MoNiLi₃O₅ (#2) by r2SCAN+U → mean atomic volume 9.1 Å3/atom
SnF₃ (#139) by r2SCAN → mean atomic volume 14.7 Å3/atom
BaPb2Cl6 (P-62m) by vdW-DF-cx → mean atomic volume 26.2 Å3/atom
LiMnCrO4 (Imma) by r2SCAN+U → mean atomic volume 9.8 Å3/atom
RuZrSb (#186) by r2SCAN → mean atomic volume 19.7 Å3/atom
NaMgCoH6 (F-43m) by r2SCAN → mean atomic volume 7.8 Å3/atom
Co2O3 (R-3c) by r2SCAN → mean atomic volume 8.4 Å3/atom
Ga₂BeThB (#107) by r2SCAN → mean atomic volume 15.3 Å3/atom